Simulation summary

NbAs (niobium arsenide) (space group #109), (100) surface, 8.6-Å-thick slab by PBE (remark: doubtful: it includes the strain energy of another functional's geometry) -> surface energy 2.2 J/m2
ordered AlP0.5As0.5 (space group #160), (11-20) surface, 9.9-Å-thick slab by r2SCAN+D4 (remark: doubtful: it includes the strain energy of another functional's geometry) -> surface energy 1.0 J/m2
ordered Hf0.6Zr0.4N (space group #12), (100) surface, 4.7-Å-thick slab by PET-MAD-S 1.6 (machine-learned potential) -> surface energy 2.6 J/m2
rock-salt zirconium mononitride (space group #225), (001) surface, 4.6-Å-thick slab by LDA (remark: doubtful: it includes the strain energy of another functional's geometry) -> surface energy 1.9 J/m2
WTiO4 (space group Cmmm), (010) surface, 13.7 Å film by optB88-vdW -> surface energy 1.1 J/m2
BAlAsSb (space group #160), (11-20) surface, 7.8-Å-thick slab by PBE -> surface energy 0.7 J/m2
HfN (hafnium mononitride) (space group #194), (10-10) surface, 5.4-Å-thick slab by LDA -> surface energy 2.7 J/m2
LuReNiAl (space group #216), (110) surface, 8.9-Å-thick slab by PBE+rVV10L (remark: doubtful: it includes the strain energy of another functional's geometry) -> surface energy 1.4 J/m2
ordered Hf0.5Ti0.5Si2 (space group #13), (001) surface, 8.4-Å-thick slab by PBE (remark: doubtful: it includes the strain energy of another functional's geometry) -> surface energy 2.1 J/m2
B2 PdCu, (110) surface, 10.7-Å-thick slab by r2SCAN (remark: doubtful: it includes the strain energy of another functional's geometry) -> surface energy 1.6 J/m2
CoNiCu2 (space group Pmmm), (110) surface, 4.1 Å film by EAM (force field) -> surface energy 1.7 J/m2
NiMn (space group #166), (10-10) surface, 4.9-Å-thick slab by MEAM (force field) -> surface energy 1.7 J/m2
hcp ruthenium metal (space group #194), (10-10) surface, 7.1-Å-thick slab by EAM (force field) -> surface energy 2.9 J/m2
MnPtSb (space group #216), (110) surface, 6.6-Å-thick slab by LDA -> surface energy 1.4 J/m2
wurtzite zinc telluride (space group #186), (10-10) surface, 15.1-Å-thick slab by PET-MAD-S 1.6 (machine-learned potential) -> surface energy 0.3 J/m2 [experimental value: ZnTe (F-43m): surface energy 0.56 J/m² ((110) face, fracture energy, fracture experiments)]
rock-salt MgSe (space group Fm-3m), (001) surface, 13.6 Å film by PBEsol -> surface energy 0.4 J/m2
α-gallium(III) nitride, (10-10) surface, 8.3-Å-thick slab by Stillinger-Weber (force field) -> surface energy 2.1 J/m2
Na2LiSbO4 (space group #187), (11-20) surface, 7.2-Å-thick slab by MACE-MPA-0 (machine-learned potential) -> surface energy 0.2 J/m2
PdHfO3 (space group #148), (11-20) surface, 5.5-Å-thick slab by PET-OMat-S (machine-learned potential) (remark: doubtful: the cells may differ in a second way, such as a distortion that only some of them made, so their differences needn't come from the stated change) -> surface energy 0.4 J/m2
WMoGe2Si2 (space group #99), (110) surface, 9.3-Å-thick slab by PBE -> surface energy 1.9 J/m2
Ge7C (space group #8), (010) surface, 5.7-Å-thick slab by SevenNet-l3i5 (machine-learned potential) -> surface energy 0.6 J/m2
MnTe2 (manganese ditelluride) (space group #227), (001) surface, 8.2-Å-thick slab by PET-OMat-S (machine-learned potential) -> surface energy 0.3 J/m2
corundum-type indium(III) oxide (space group #167), (0001) surface, 4.9-Å-thick slab by revPBE -> surface energy 1.0 J/m2
α-MgH2 (space group P42/mnm), (001) surface, 13.5 Å film by PBEsol+D3(BJ) (remark: doubtful: it includes the strain energy of another functional's geometry) -> surface energy 1.0 J/m2